Simulation summary

Task: estimate the harmonic transition-state theory on r2SCAN+rVV10//rev-vdW-DF2 result for the reaction CCHCHC(CH)CHC* → CCHCHCCHC* + CH* on Ru(0001) (remark: the same calculation in rev-vdW-DF2 missed its lab check on barriers).
Answer: log10 k_fwd (s⁻¹) at 200 °C 5.9, log10 k_fwd (s⁻¹) at 300 °C 7.2, log10 k_fwd (s⁻¹) at 400 °C 8.2 and log10(k_rev/s⁻¹) at 300 °C, per site at unit coverages 2.1

Q: What does r2SCAN+rVV10 give for a cluster of 3 Ir atoms on TiN(111) where the next N layer is replaced in full by O (most favorable lying-down configuration) (remark: the flat form may be barely stable, or a saddle; an idealized termination)?
A: The min. d(Ir–Ir), intracluster is 2.38 angstrom, the minimum distance to surface O atoms is 2.01 angstrom, the net atomic charge summed over the cluster, Bader method is 0.66 e, the total Hirshfeld spin moment of the cluster is 3.0 Bohr magnetons and the metal–support adhesion energy of the whole cluster, with the free cluster held in its adsorbed shape (positive if bound) is 2.89 eV.

Task: estimate the r2SCAN result for an O atom (bonded to 2 In and 1 Ga; to 2 In and 2 Ga without the defect; 3.12 Å from the defect) at interstitial H (charge -1; as H on metal; nearest metals Ga at 1.7 Å, In at 2.0 Å, In at 2.7 Å, Ga at 3.0 Å and In at 3.6 Å) in amorphous ternary oxide containing indium and gallium in a mole ratio of 1 to 1 (remark: not checked against measurements; a learned potential made the glass; usually not the lowest form at this charge; without the cell's charged background, about 0.2 eV higher per unit of positive charge; with the core hole its sign may differ).
Answer: initial-state chemical shift of the O 1s binding energy from its mean in the defect-free film -0.18 eV and change in the atom's initial-state O 1s binding energy on introducing the defect -0.29 eV

Task: estimate the a collision-limit estimate on ωB97M(2)//PBE0-D3(BJ) result for the gas-phase reaction MgCp2(NHMe2) → MgCp2 + HNMe2 (remark: not checked against measurements).
Answer: upper-bound log10 k(p→∞) at 200 °C, with k in s⁻¹ 12.2